wurtzite BN, -3% strain applied along the [11-20] axis
functional: DFT-PBEsol
unit-cell edge length a: 2.532 Å
unit-cell parameter c: 4.211 Å
ρ: 3.588 g/cm3
mean nearest-neighbor separation: 1.536 Å
shortest N–neighbor distance in the first coordination shell: 1.536 Å
d_max from N to its first coordination shell: 1.574 Å
measured: unstrained BN (wurtzite (B4), P63mc): a = 2.55, c = 4.215 Å (X-ray powder diffraction); unstrained BN (wurtzite, P63mc): density = 3.48 g/cm³ (300 K)